Pt₄Se₃S [I4̄2m, tetragonal] by LDA -> atomic volume 20.0 Å³ per atom